Calculated properties

Ge, O_Ge, spin-polarized, total moment 0 μB at charge state 0 and 1 μB at charge state -1 by DD-r2SCAN (remark: it has rearranged away from the named sites; such values missed their lab check) -> FWHM at 0 K of the luminescence from electron capture by a centre of charge 0 0.08 eV, photoluminescence linewidth at 0 K for recombination of a valence-band hole with the defect in charge state -1 0.07 eV
rutile TiO2 (P42/mnm), Ag_Ti, total magnetic moment 1 μB for q = 0 and 0 μB for q = -1, metastable configuration at q = 0 by HISS (remark: the spin is unsure; depends on the cell's size; such values missed their lab check) -> FWHM at 0 K of the luminescence from electron capture by a centre of charge 0 0.63 eV
monoclinic HfO2 (P21/c), P on O's site, on the O site with 3 Hf neighbours at a mean 2.08 Å, net spin 1 μB at charge 0 and 0 μB at charge -1 by HISS (remark: one charge is never the lowest (negative U); the host also self-traps holes; such values missed their lab check) -> photoluminescence linewidth at 0 K for recombination of a valence-band hole with the defect in charge state -1 0.51 eV
beta-Ga2O3 (C2/m), Hg on Ga's site, on the Ga site with 6 O neighbours at a mean 2.00 Å, net spin 1 μB at charge 0 and 0 μB at charge -1 by HSE06 (remark: such values missed their lab check) -> FWHM at 0 K of the luminescence from electron capture by a centre of charge 0 0.49 eV
monoclinic ZrO2 (P21/c), Cr_Zr, spin-polarized, total moment 0 μB at charge state +2 and 1 μB at charge state +1 by r2SCAN (remark: the same atoms are lower as another defect; the spin is unsure; a lower electronic state was found; such values missed their lab check) -> FWHM at 0 K of the luminescence from electron capture by a centre of charge +2 0.52 eV
4H-SiC (P63mc), vacancy of C next to a vacancy of Si, on the hexagonal site of Si and the quasi-cubic site of C, net spin 1 μB at charge +1 and 2 μB at charge 0 by HSE06 (remark: the spin is unsure; may be a broken-symmetry spin state; such values missed their lab check) -> FWHM at 0 K of the luminescence from electron capture by a centre of charge +1 0.33 eV, photoluminescence linewidth at 0 K for recombination of a valence-band hole with the defect in charge state 0 0.33 eV
HfZrO4 (Pc), Pt_Hf, spin-polarized, total moment 1 μB at charge state -3 and 0 μB at charge state -4 by HSE06 (remark: it has rearranged away from the named sites; one charge is never the lowest (negative U); one vibration describes it poorly; the host also self-traps holes; such values missed their lab check) -> photoluminescence linewidth at 0 K for recombination of a valence-band hole with the defect in charge state -4 0.41 eV
GaN, W_i, total magnetic moment 0 μB for q = +6 and 1 μB for q = +5, metastable configuration at q = +5 by HSE06 (remark: the same atoms are lower as another defect; an unsure charge correction; such values missed their lab check) -> FWHM at 0 K of the luminescence from electron capture by a centre of charge +6 0.38 eV
alpha-Al2O3 (R-3c), interstitial Au, net spin 1 μB at charge +2 and 0 μB at charge +1 by HSE06 (remark: the same atoms are lower as another defect; it has rearranged away from the named sites; such values missed their lab check) -> FWHM at 0 K of the luminescence from electron capture by a centre of charge +2 0.60 eV, photoluminescence linewidth at 0 K for recombination of a valence-band hole with the defect in charge state +1 0.54 eV
InGaZnO4 (P2/m), V_In, with an ordered cation distribution, In sublattice site surrounded by 6 O at 2.19 Å on average, net spin moment 1 μB when the charge is -2 and 0 μB when it is -3 by HISS (remark: such values missed their lab check) -> photoluminescence linewidth at 0 K for recombination of a valence-band hole with the defect in charge state -3 0.50 eV
beta-Si3N4 (P63/m), Pt on Si's site, net spin 1 μB at charge -3 and 0 μB at charge -4 by r2SCAN (remark: an unsure charge correction; such values missed their lab check) -> photoluminescence linewidth at 0 K for recombination of a valence-band hole with the defect in charge state -4 0.46 eV
Si, Pt_Si–Na_i center, spin-polarized, total moment 1 μB at charge state 0 and 0 μB at charge state -1 by r2SCAN (remark: the spin is unsure; such values missed their lab check) -> photoluminescence linewidth at 0 K for recombination of a valence-band hole with the defect in charge state -1 0.11 eV